Simulation summary

a-InGaZnO$_{4}$ (low density, 4.75 g/cc), O atom (neighbours Ga at 1.82 Å (which has 4 O), Zn at 1.88 Å (3 O), In at 2.54 Å (4 O); 3.37 Å from the defect) at an O vacancy (charge 0; the missing O was bonded to 2 In and 1 Ga; nearest metals In at 1.5 Å, Ga at 1.9 Å, Zn at 3.0 Å, In at 3.1 Å and Ga at 3.4 Å)
functional: r2SCAN with a full core hole
remark: such values missed their lab check; a learned potential made the glass; includes a lasting rearrangement of the glass
O K-edge XANES onset shift (same atom, with defect minus without): -0.69 eV
O K-edge XAS centroid shift vs. the same atom in the defect-free structure: 0.03 eV